| compound | space group | theory | result |
|---|---|---|---|
| Li2PdF6 | P42/mnm | r²SCAN | hole mass (in the ab plane) 5.1 m_e |
| TaMnFeGa | F-43m | r²SCAN | interband ε2 (0.5 eV) 49; interband ε2 (0.75 eV) 41; interband ε2 (1 eV) 31; interband ε2 (1.25 eV) 24; interband ε2 (1.5 eV) 21; interband ε2 (2 eV) 20 |